| crystal | symmetry | system | method | remark | directional harmonic mean hole mass ⟨1/mh*⟩⁻¹ [m0] |
|---|---|---|---|---|---|
| SiGe | Pmna | -1% biaxial strain in the (001) plane | GGA-PBEsol | doubtful: the gap is so narrow that the bands may be inverted | 0.146 |
| Sr2OCl2 | Cmmm | - | GLLB-SC | doubtful | 2.867 |
| AlGa6N7 | C2/m | +1% biaxial strain in the (100) plane, other dimensions held | r²SCAN | doubtful | 0.732 |
| TiZrBiNaO6 | Cm | - | GGA-PBEsol | doubtful | 1.726 |